When ZrTi3O8 [C222] is calculated with HSEsol, the computed lowest direct bandgap is 3.645 eV.
We ran optB88-vdW on RhCuAl$_{2}$ [Fm-3m] (strained +3.38% in shear between [001] and [110]) and found that its DOS within ~0.2 eV of E$_{F}$ is 0.356 states/eV per atom, its ⟨v$_{F}$⟩ is 8.467 10⁵ m/s, its strain-induced change in total energy is 4.028 meV atom⁻¹ and its τ is 2.880 GPa.
We ran PBEsol on Ce$_{2}$SbO$_{2}$ [I4/mmm] (in the unit cell of Ce$_{2}$BiO$_{2}$) and found that its spin polarization near the Fermi level is 92.07 % and its largest on-site spin moment is 0.531 Bohr magnetons.
When SnGe$_{7}$Si$_{4}$ [P3m1] is calculated with PET-MAD-S 1.6 (machine-learned potential), the cell volume per atom is 22.9 Å3/atom.
When In$_{5}$ScN$_{6}$ [Pmm2] (in the unit cell of In$_{5}$AlN$_{6}$) is calculated with B3LYP, the computed E$_{gap}$ is 1.63 eV.
When Sc5InN6 [P2/m] is calculated with PET-OMAD-S (machine-learned potential) (remark: without LO-TO splitting), the ω$_{max}$(Γ) is 638 cm-1.
When LiCuFBr [R3m] is calculated with PBE (remark: doubtful), the average ε$_{∞}$ is 3.733.
We ran PBE+D3(BJ) on CuAuClI [Pmm2] and found that its E$_{form}$ is -0.10 eV per atom.
We ran WC on a sheet of WSSe and found that its computed lowest direct bandgap is 1.620 eV.
When Sc$_{2}$ZnSi [P4/mmm] is calculated with LDA, the computed E$_{gap}$ is 0.00 eV.
We ran LDA on CaSrSn$_{2}$O$_{6}$ [P4/mmm] and found that its E$_{form}$ is -2.47 eV per atom.
When Pb$_{4}$Sb$_{2}$S$_{5}$Te$_{2}$ [R-3m] (ε_[1-100] = -0.8%, uniaxial) is calculated with r2SCAN, the effective mass of electrons is 0.13 m₀.
When Sn2Si3C5 [Cm] (+1.2% uniaxial strain along [010]) is calculated with PBE, the strain-induced change in total energy is 1.745 meV atom⁻¹ and the σ$_{uniaxial}$ (tensile > 0) is 3.819 GPa.
When BaSnHfZrO$_{6}$ [R3m] is calculated with PBEsol, the computed lowest direct bandgap is 3.241 eV.
When ordered NbSe$_{1.5}$Te$_{0.5}$ [P-3m1] (P-3m1 atomic arrangement with 20% mixed pairs) is calculated with PBE, the DOS within ~0.4 eV of E$_{F}$ is 0.734 states/eV per atom.
We ran PBE on CaTiO$_{2}$Te [P3m1] (strained +4.5% in shear between [0001] and [1-100]) and found that its average distance from each atom to its closest neighbor is 2.214 Å, its d$_{min}$(O–first shell) is 1.906 Å and its longest O–neighbour distance in the first coordination sphere is 2.689 Å.
When InGa$_{5}$As$_{5}$Sb [P3m1] (+1.2% equibiaxial strain in (0001)) is calculated with r2SCAN, the a-axis length is 4.151 Å, the lattice constant c is 20.28 Å, the theoretical density is 5.266 g cm⁻³, the average distance from each atom to its closest neighbor is 2.497 Å, the d$_{min}$(In–first shell) is 2.592 Å and the longest In–neighbour distance in the first coordination sphere is 2.650 Å.
We ran GW (G0W0@PBE) on lanthanum sesquioxide [P6/mmm] (initial symmetry P-62m) and found that its computed lowest direct bandgap is 2.998 eV. In the lab, La2O3 (C-form, Ia-3) shows an optical gap of 5.6 eV (film, onset of strong absorption, UV absorption edge).
When IrNi$_{3}$Ge$_{2}$Si$_{2}$ [Pm] (+3% equibiaxial strain in (001)) is calculated with PBE, the a-axis length is 5.507 Å, the lattice parameter b is 3.543 Å, the lattice constant c is 5.735 Å, the theoretical density is 8.456 g cm⁻³, the average distance from each atom to its closest neighbor is 2.363 Å and the d$_{min}$(Si–first shell) is 2.313 Å.
We ran LAK on BiVSe$_{4}$ [P-6m2] (+1.5% equibiaxial strain in (0001)) and found that its DOS within ~0.2 eV of E$_{F}$ is 0.504 states/eV per atom, its spin polarization near the Fermi level is 21.91 % and its largest on-site spin moment is 1.353 Bohr magnetons.
When Ga$_{3}$PAsSb [P3m1] is calculated with SevenNet-l3i5 (machine-learned potential), the K$_{0}$ is 60 GPa.
When a 2D sheet of Sc$_{2}$SeTe$_{2}$ is calculated with PBEsol (remark: doubtful), the electron affinity is 4.79 eV.
We ran PBEsol on Ni$_{3}$Zn$_{4}$ [C2/m] and found that its DOS within ~0.2 eV of E$_{F}$ is 0.522 states/eV per atom.
We ran Stillinger-Weber (force field) on Hg$_{3}$S$_{2}$Te [I-4m2] and found that its softest optical mode frequency at q = 0 (negative if unstable) is 51.97 cm-1.